An O atom (bonded to 2 In and 1 Zn; 2.62 Å from the defect) at interstitial H (charge +1; as a hydroxyl; nearest metals In at 2.6 Å, In at 2.6 Å, Ga at 2.8 Å, Zn at 3.4 Å and In at 3.5 Å) in InGaZnO₄ in a low-density amorphous state at 4.75 g/cm³ was studied in r²SCAN (remark: such values missed their lab check; a learned potential made the glass), where its oxygen-17 quadrupolar coupling C_Q equals 3.30 MHz and its electric field gradient asymmetry parameter equals 0.66.

Within HSE06 on r²SCAN geometries, an O atom (bonded to 2 In and 1 Ga; 3.43 Å from the defect) at an O vacancy (charge +2; the missing O was bonded to 2 In and 1 Ga; nearest metals In at 2.1 Å, In at 2.2 Å, Ga at 2.2 Å, In at 3.2 Å and In at 3.9 Å) in a-InGaZnO (In:Ga:Zn = 4:1:1) (remark: such values missed their lab check; a learned potential made the glass) is found to have an oxygen-17 quadrupolar coupling C_Q of 4.72 MHz.